At the r2SCAN+rVV10 level, the (102) face of In2SbP (I-42d) shows an E_surf of 0.67 J m⁻².